Simulation summary

InAlSe2 (space group R3m), (11-20) surface, 5.6 Å film by HISS -> calculated band gap 1.6 eV
Ba₂AgO₄ (001) (space group I4/mmm), film thickness 12.9 Å by HSE12s -> calculated band gap 0.0 eV